Simulation summary

ordered Mg0.25Cd0.75S [No. 156], +1.5% [0001] uniaxial strain; PBEsol; total energy per atom referenced to zero strain 1.083 meV atom⁻¹; σ_uniaxial (tensile > 0) 0.977 GPa
ordered In0.5Al0.5P [No. 115], biaxial ε∥ = +1%, (110) plane; SevenNet-l3i5 (machine-learned potential); total energy per atom referenced to zero strain 1.504 meV atom⁻¹; average in-plane stress (σxx + σyy)/2 (tensile > 0) 1.022 GPa